## Si(100)-(2×1), with one H on each dimer atom, etch step (*Si)2(*SiH)CH + F2(g) → (*Si)(*SiH)CHF + *SiF (F2 breaking the C-Si back bond; C in place of the reacting Si atom), 1.18 nm² cell
r²SCAN+rVV10 results
post-reaction outward dipole of the simulation cell minus that of the pre-reaction surface (any gas-phase product excluded): -0.18 e Å

## AlN(10-10) surface passivated with one fluorine atom on every top-layer aluminum and one hydrogen atom on every top-layer nitrogen, etch step *Al + *NH2 + HF(g) → *Al-F + NH3(g) (HF turning NH2 into NH3; once the site has reacted with 1 HF), cell area 0.93 nm²
r²SCAN+rVV10 results
post-reaction outward dipole of the simulation cell minus that of the pre-reaction surface (any gas-phase product excluded): -0.39 e Å

## silicon (110) passivated with hydrogen except at the sites involved, reaction I* + H* → HI(g) (recombinative desorption) at two bonded surface atoms (Si-I and Ge-H), cell area 1.25 nm²
r²SCAN+rVV10 results
difference in surface-normal dipole per cell, reacted surface without any gaseous product minus the step's starting surface (positive towards the vacuum): 0.05 e Å

## hydroxylated α-Al2O3(0001) surface bearing 15.3 bridging OH per nm², reaction O-H* + GeBr4 → O-GeBr3* + HBr (first ligand exchange), cell area 1.37 nm²
r²SCAN+rVV10 results
difference in surface-normal dipole per cell, reacted surface without any gaseous product minus the step's starting surface (positive towards the vacuum): -0.40 e Å